Task: estimate the r2SCAN+SOC result for SrPdCd₄ intermetallic (P-6m2).
Answer: calculated band gap Eg 0.0 eV

Task: estimate the GFN1-xTB (tight binding) result for In₈P₇As (F-43m).
Answer: bulk modulus 66 GPa

Q: What does RPA@r2SCAN give for half-Heusler SnPtZr?
A: The formation energy per atom is -1.1 eV/atom.

Experiment gives Al0.5In0.5N (alloy, wurtzite, P63mc) an optical gap of 2.56 eV (film, sputtered on sapphire, degenerate n-type 10^20-10^21 cm-3, Burstein-Moss shifted).
Task: estimate the GW (G0W0 from r2SCAN) result for the indium aluminum nitride InAlN₂ (P3m1).
Answer: calculated band gap Eg 2.2 eV

Q: What does GGA-PBEsol give for the zirconium aluminum carbide Zr₅AlC₂ (P-6m2)?
A: The bulk modulus is 126 GPa.

Q: What does LAK give for NbRuMo₂ intermetallic (F-43m)?
A: The cell volume per atom is 16 Å³/atom.

Task: estimate the HSE06 hybrid DFT result for the palladium nickel silicide Pd₃NiSi₂ (P-4m2).
Answer: cell volume per atom 14 Å³/atom

Experiment gives unstrained La3TaO7 (orthorhombic weberite, Cmcm) a band gap of 4.6 eV.
Q: What does GW (G0W0 from r2SCAN) give for weberite-type La3TaO7 (Cmcm) (+1% uniaxial strain along [100])?
A: The calculated smallest direct gap is 5.401 eV.

Task: estimate the r2SCAN+D3(BJ) result for InGa7Se6S2 (P3m1) (+2% uniaxial strain along [11-20], other dimensions held).
Answer: average nearest-neighbor distance ⟨dNN⟩ 2.448 Å, minimum distance from Ga to its nearest neighbors 2.376 Å and longest Ga–neighbour distance in the first coordination sphere 2.610 Å

Q: What does GGA-PBEsol give for InZr2Ti (P4/mmm)?
A: The electron-phonon resistivity at 300 K is 43 μΩ·cm.

Q: What does OFR2 give for Rh3Co (Pm-3m)?
A: The formation energy per atom is 0.1 eV/atom.

Task: estimate the BEEF-vdW result for SnGe₂C (R3m).
Answer: formation energy per atom 0.5 eV/atom